Computed values

| Formula | Symmetry | System | Theory | Remark | Result |
|---|---|---|---|---|---|
| In2AgNaTe4 | #82 | V_Na^{0} center, 32-atom supercell, elemental reference states | DFT (LDA) | doubtful: it includes the strain energy of another functional's geometry | ΔEf 2.54 eV |
| Cu2CaSb2O4Se2 | #139 | Cu_Sb^{0} center, 44-site supercell | r²SCAN+D3(BJ)-ATM | - | N(E) within ~0.4 eV of EF 0.369 states/eV per atom |